Task: estimate the r²SCAN result for Ga<sub>2</sub>Al<sub>5</sub>P<sub>5</sub>As<sub>2</sub> (space group #8).
Answer: E<sub>f</sub> -0.7 eV per atom

Task: estimate the rVV10 result for a free-standing 2D crystal of CuAsF<sub>5</sub> (space group #15) (layer number N = 1) (remark: not the ground state).
Answer: E<sub>f</sub> -1.9 eV per atom

Task: estimate the revTPSS result for Ca4SiGeO8 (space group Cmmm) (remark: doubtful: it includes the strain energy of another functional's geometry).
Answer: E<sub>f</sub> -2.8 eV per atom

Q: What does HSE give for V<sub>6</sub>IrAu (space group #200)?
A: The E<sub>f</sub> is -0.3 eV per atom.

Task: estimate the GAM result for LaZnAs<sub>2</sub> (space group #129) (remark: doubtful: it includes the strain energy of another functional's geometry).
Answer: E<sub>f</sub> -0.4 eV per atom

Q: What does HSE give for In2Ga2BAs5 (space group I-4m2) (remark: doubtful: it includes the strain energy of another functional's geometry)?
A: The E<sub>f</sub> is -0.2 eV per atom.

Q: What does HSE give for Ti8Al3Ga3 (space group C2/m)?
A: The E<sub>f</sub> is -0.4 eV per atom.

Task: estimate the PET-OMat-S (machine-learned potential) result for Hf<sub>3</sub>SSe<sub>2</sub>Te<sub>3</sub> (space group #146) (remark: doubtful: it includes the strain energy of another functional's geometry).
Answer: E<sub>f</sub> -1.1 eV per atom

Q: What does r²SCAN give for MgV2Cl6 (space group C2/m) (remark: not the ground state; doubtful: it includes the strain energy of another functional's geometry)?
A: The E<sub>f</sub> is -1.9 eV per atom.

Q: What does BEEF-vdW give for Nb4Rh4As3P (space group Pm)?
A: The E<sub>f</sub> is -0.6 eV per atom.

Task: estimate the r²SCAN result for Ag2MnSbSe4 (space group Pmn21).
Answer: E<sub>f</sub> -0.3 eV per atom

Task: estimate the SOGGA result for a free-standing 2D crystal of W<sub>2</sub>Se<sub>3</sub>Te (space group #6) (layer number N = 1) (remark: doubtful: it includes the strain energy of another functional's geometry).
Answer: E<sub>f</sub> -0.4 eV per atom

Task: estimate the r2SCAN+rVV10 result for NbRuCu4 (space group F-43m).
Answer: E<sub>f</sub> 0.0 eV per atom

Q: What does SevenNet-0 (machine-learned potential) give for Sc3Ru3BP2 (space group P-62m)?
A: The E<sub>f</sub> is -1.1 eV per atom.

Task: estimate the PBEsol+D4 result for Li<sub>2</sub>UN<sub>2</sub> (space group #164).
Answer: E<sub>f</sub> -1.0 eV per atom

Q: What does SevenNet-l3i5 (machine-learned potential) give for MgZn4O5 (space group Immm)?
A: The E<sub>f</sub> is -1.6 eV per atom.

Task: estimate the r²SCAN result for KNa<sub>4</sub>I<sub>5</sub> (space group #71).
Answer: E<sub>f</sub> -1.6 eV per atom

Task: estimate the GGA-PBEsol result for Nb<sub>2</sub>Au<sub>3</sub> (space group #139).
Answer: E<sub>f</sub> -0.2 eV per atom

Q: What does GGA-PBEsol give for Ti<sub>4</sub>Ta<sub>4</sub>W<sub>3</sub> (space group #12)?
A: The E<sub>f</sub> is 0.0 eV per atom.

Q: What does r²SCAN give for NbNiGe (space group #62)?
A: The E<sub>f</sub> is -0.5 eV per atom.

Q: What does LDA give for W<sub>2</sub>P<sub>3</sub> (space group #12) (remark: doubtful: it includes the strain energy of another functional's geometry)?
A: The E<sub>f</sub> is -0.5 eV per atom.

Q: What does AM05 give for chalcopyrite AgAlSe2 (space group I-42d) (remark: doubtful: it includes the strain energy of another functional's geometry)?
A: The E<sub>f</sub> is -0.5 eV per atom.

As measured, WTe2 (Pmn21) has a formation enthalpy of -38 kJ/mol (single crystal, 298.15 K, fluorine combustion calorimetry).
Q: What does rVV10 give for Td-tungsten ditelluride?
A: The E<sub>f</sub> is 0.0 eV per atom.

Q: What does r²SCAN give for CaZn<sub>3</sub>RuO<sub>6</sub> (space group #167)?
A: The E<sub>f</sub> is -1.5 eV per atom.

Task: estimate the GGA-PBEsol result for CoRh2Se3S (space group R-3m).
Answer: E<sub>f</sub> -0.4 eV per atom

Task: estimate the r²SCAN result for NiV<sub>2</sub>S<sub>4</sub> (space group #12).
Answer: E<sub>f</sub> -1.0 eV per atom

Task: estimate the GGA-PBEsol result for Ba<sub>3</sub>Ru<sub>2</sub>O<sub>7</sub> (space group #139) (remark: doubtful).
Answer: E<sub>f</sub> -2.0 eV per atom

Q: What does SevenNet-0 (machine-learned potential) give for MgV<sub>2</sub>Rh<sub>3</sub> (space group #123)?
A: The E<sub>f</sub> is -0.5 eV per atom.

Q: What does optB88-vdW give for HfSe5 (space group Cmcm)?
A: The E<sub>f</sub> is -0.7 eV per atom.

As measured, Li2S (Fm-3m) has a formation enthalpy of -441.4 kJ/mol (298.15 K).
Q: What does LDA give for lithium sulfide (space group #194) (remark: doubtful: it includes the strain energy of another functional's geometry)?
A: The E<sub>f</sub> is -1.3 eV per atom.

Task: estimate the GGA-PBEsol result for Ba<sub>5</sub>AgZn<sub>4</sub> (space group #123).
Answer: E<sub>f</sub> -0.1 eV per atom

Task: estimate the r²SCAN result for SnSi<sub>3</sub> (space group #1).
Answer: E<sub>f</sub> 0.3 eV per atom